DFT results

the reaction SiH3OH* → SiH3* + OH* on Mo(321) by rev-vdW-DF2 (remark: it probably has a faster way to split) => O-Si distance in the transition state (breaking bond) 2.41 Å, magnitude of the transition state's imaginary frequency (rigid slab) 107 cm-1, net Bader charge on the adsorbate in the transition state -1.03 e, zero-point correction to the forward barrier -0.04 eV
SiO* dissociation to O* and Si* on δ-Ni2Si(100) with Ni termination (indexed with b < a < c) by rev-vdW-DF2 => O-Si distance in the transition state (breaking bond) 2.27 Å, magnitude of the transition state's imaginary frequency (rigid slab) 154 cm-1, net Bader charge on the adsorbate in the transition state -0.84 e, zero-point correction to the forward barrier -0.02 eV
SiH3OH* dissociation to SiH3* + OH* over the Ru/Si-terminated CsCl-type RuSi(110) slab by rev-vdW-DF2 (remark: it probably has a faster way to split) => O-Si distance in the transition state (breaking bond) 2.56 Å, magnitude of the transition state's imaginary frequency (rigid slab) 139 cm-1, net Bader charge on the adsorbate in the transition state -0.42 e, zero-point correction to the forward barrier -0.05 eV